[PW91] ordered Hf0.5Ti0.5Si (P21/m), (110)-oriented surface, 6.0 Å slab: work function = 3.1 eV
[PBE+D3(BJ)] NbSSe (P3m1): volume = 19 Å³ per atom
[PBE] Ga4In2P3As3 (P3m1), Mg-on-In substitution (Mg_In) (next to 4 As), 1/6 substitution (remark: doubtful): substitution energy = -0.4 eV
[PBEsol] SiO2 (Pna21), (100) surface, 12.7 Å film: mean distance to the nearest neighbour = 1.588 Å, distance between the film's outermost nuclei = 11.61 Å, shortest distance between two atoms = 1.527 Å
[LDA (VWN)] rock-salt InN (Fm-3m), (001) surface, 4.7 Å film (remark: doubtful: it includes the strain energy of another functional's geometry): surface energy = 1.1 J/m²
[MACE-MPA-0+D3(BJ) (machine-learned potential)] CdInAlO4 (R3m): volume = 12 Å³ per atom
[PBE] ordered Sn0.5Si0.5O2, (100)-cut slab, approximately 9 Å thick, indexed in the unit cell of the ordered structure: electron affinity = 5.5 eV
[HSE06] K2SbNbO6 (Pmm2), neutral vacant O site (Va_O) (site 5 of 5), 40 atoms per supercell: theoretical widest gap near the Fermi level = 0.762 eV, theoretical gap between filled and empty levels = 0.476 eV